Simulation summary

Task: estimate the PBEsol result for MgPbO2 (P4/nmm) (-0.8% uniaxial strain along [001]).
Answer: average Poisson strain 0.035 %

Task: estimate the r2SCAN result for Zr₄MoC₅ (R3̄m, no. 166) (uniaxial strain ∥ [0001]: +1.6%).
Answer: average Poisson strain -0.368 %

Task: estimate the PBEsol result for AgIn₂Sn₂ (I4/mmm, no. 139) (uniaxial strain ∥ [110]: +2%).
Answer: average Poisson strain -0.744 %

Q: What does PBE give for TiO₂ (P3₁21, no. 152) (uniaxial strain ∥ [0001]: -1.5%)?
A: The average Poisson strain is 0.643 %.

Task: estimate the PBEsol result for SrCd₂As₂ (P3̄m1, no. 164) (uniaxial strain ∥ [11̄00]: +3%).
Answer: average Poisson strain -0.732 %

Task: estimate the r2SCAN result for ordered Sn₀.₁₂₅Ge₀.₆₂₅Si₀.₂₅ (P3m1, no. 156) (uniaxial strain ∥ [0001]: -0.5%).
Answer: average Poisson strain 0.073 %

Task: estimate the r2SCAN result for SrTiO₃ (P6₃/mmc, no. 194) (uniaxial strain ∥ [11̄00]: -1%).
Answer: average Poisson strain 0.269 %

Q: What does PBE give for Ag₂InSn (P6̄m2, no. 187) (uniaxial strain ∥ [0001]: -1.5%)?
A: The average Poisson strain is 0.719 %.

Task: estimate the PBEsol result for YGdO₃ (P3m1, no. 156) (uniaxial strain ∥ [11̄00]: +1%).
Answer: average Poisson strain -0.421 %

Task: estimate the LDA result for WC-type NbN (uniaxial strain ∥ [0001]: +1%).
Answer: average Poisson strain -0.182 %

Task: estimate the r2SCAN result for Cu3V2Sb4 (P63/mmc) (-1.5% uniaxial strain along [1-100]).
Answer: average Poisson strain 0.405 %

Task: estimate the LDA result for Ti₃Co₃GeSi₂ (P6̄, no. 174) (uniaxial strain ∥ [11̄00]: +1.2%).
Answer: average Poisson strain -0.354 %

Task: estimate the PBEsol result for ordered Ge₀.₁Si₀.₉ (R3m, no. 160) (uniaxial strain ∥ [0001]: -1.6%).
Answer: average Poisson strain 0.299 %

Q: What does LDA give for Hf₂CN (R3̄m, no. 166) (uniaxial strain ∥ [0001]: +3%)?
A: The average Poisson strain is -0.671 %.

Q: What does PBEsol give for hexagonal BaCl₂ (uniaxial strain ∥ [112̄0]: -1.5%)?
A: The average Poisson strain is 0.538 %.

Task: estimate the PBEsol result for In₂GaSbAs₂ (P3m1, no. 156) (uniaxial strain ∥ [0001]: -0.8%).
Answer: average Poisson strain 0.209 %

Task: estimate the PBE result for GaAlN2 (P3m1) (-2.25% uniaxial strain along [0001]).
Answer: average Poisson strain 0.457 %

Q: What does r2SCAN give for InBP₂ (P3m1, no. 156) (uniaxial strain ∥ [0001]: +2%)?
A: The average Poisson strain is -0.459 %.

Task: estimate the PBE result for SrPbSn₂O₆ (I4̄2m, no. 121) (uniaxial strain ∥ [001]: -1%).
Answer: average Poisson strain 0.323 %

Task: estimate the rev-vdW-DF2 result for Ge₂InSbTe₅ (P3m1, no. 156) (uniaxial strain ∥ [112̄0]: +1%).
Answer: average Poisson strain -0.366 %

Q: What does PBEsol give for w-BN (P6₃mc, no. 186) (uniaxial strain ∥ [0001]: +1.5%)?
A: The average Poisson strain is -0.081 %.

Q: What does PBEsol give for ZnS (P63mc) (+0.75% uniaxial strain along [0001])?
A: The average Poisson strain is -0.143 %.

Q: What does rev-vdW-DF2 give for TiMoSeTe3 (P3m1) (-1.5% uniaxial strain along [11-20])?
A: The average Poisson strain is 0.601 %.

Q: What does PBE+D3(BJ) give for Mo₂V₂S₅Se₃ (P3m1, no. 156) (uniaxial strain ∥ [11̄00]: -0.8%)?
A: The average Poisson strain is 0.159 %.

Task: estimate the PBEsol result for β-Si₃N₄ (P6₃/m, no. 176) (uniaxial strain ∥ [0001]: +0.75%).
Answer: average Poisson strain -0.140 %

Q: What does PBE give for ordered AlAs₀.₅P₀.₅ (P4̄m2, no. 115) (uniaxial strain ∥ [110]: -1%)?
A: The average Poisson strain is 0.330 %.

Q: What does PBE give for CdSiNSb (P3m1, no. 156) (uniaxial strain ∥ [11̄00]: +0.75%)?
A: The average Poisson strain is -0.181 %.

Q: What does PBE give for KFe₂As₂ (I4/mmm, no. 139) (uniaxial strain ∥ [110]: -3%)?
A: The average Poisson strain is 1.007 %.

Task: estimate the PBE result for MgCdS2 (P3m1) (+1.5% uniaxial strain along [11-20]).
Answer: average Poisson strain -0.527 %

Task: estimate the PBEsol result for RuIrCo (P3m1) (+1% uniaxial strain along [11-20]).
Answer: average Poisson strain -0.230 %

Task: estimate the PBEsol result for ScAlO3 (R32) (+1% uniaxial strain along [0001]).
Answer: average Poisson strain -0.237 %

Q: What does PBE give for RbCa₄AsO₃ (P6̄m2, no. 187) (uniaxial strain ∥ [0001]: -0.8%)?
A: The average Poisson strain is 0.080 %.